First-principles data

Within HSE06 hybrid DFT, a missing oxygen atom with 2 added fluorine atoms near the interface of o-Hf0.5Zr0.5O2(100) on a-Al2O3 (0.7 Å into the a-Al2O3 from interface 1) (remark: one site in one model; a lower structure may be missing; not checked against measurements) is found to have a binding energy (positive if bound) relative to 2 separate atoms of interstitial F 4.5 Å into the amorphous Al2O3 (Fermi level at the VBM of orthorhombic Hf0.5Zr0.5O2) of 6.45 eV and a binding energy (positive if bound) relative to 2 separate atoms of interstitial F 4.5 Å into the amorphous Al2O3 (Fermi level at mid-gap of orthorhombic Hf0.5Zr0.5O2) of 3.52 eV.